Task: estimate the ωB97M-V//ωB97X-D3(BJ) result for the gas-phase dissociation Sb(vinyl)2⁺ → Sb(vinyl)⁺ + C2H3 (remark: not checked against measurements).
Answer: ΔE of dissociation at 0 K 3.33 eV

Q: What does PBEsol on r2SCAN geometries give for interstitial Cu in amorphous Ti₄₂Si₈N₅₀ (initial guess: largest voids, structure relaxed, mean across sites) (remark: not checked against measurements; a learned potential made the glass)?
A: The dissolution energy relative to bulk Cu is 0.47 eV.

Task: estimate the HSE06 on r2SCAN+rVV10 geometries result for the polar o-phase of Hf₀.₇₅Zr₀.₂₅O₂ (Pca2₁) (σ = 0, one Hf₂₄Zr₈O₆₄ SQS supercell, coherent polarization reversal with polar/spacer layer exchange) (remark: not checked against measurements; may be too low, as this method's own top may lie elsewhere; another path to the same state is lower).
Answer: activation barrier for ferroelectric switching 49.2 meV per formula unit

Q: What does DFT-HSE06 give for Pt-for-Mo substitution in a freestanding 2H-phase MoSe₂ monolayer (remark: such sites, shapes and spins missed their lab check)?
A: The d_min(Pt–Se) in charge state +2 is 2.49 Å, the Bader partial charge on the Pt atom, cell charge +2 is -0.12 e, the d_min(Pt–Se) in charge state +1 is 2.44 Å, the Bader partial charge on the Pt atom, cell charge +1 is -0.10 e, the d_min(Pt–Se) in charge state 0 is 2.43 Å and the Bader partial charge on the Pt atom, cell charge 0 is -0.08 e.